First-principles data

zirconium tantalum niobium nitride ZrTa₂NbN₄ (Cmmm, #65), at 3 gigapascals | PBE | mean density of states in a window of roughly ±0.2 eV centred on EF: 0.386 states/eV per atom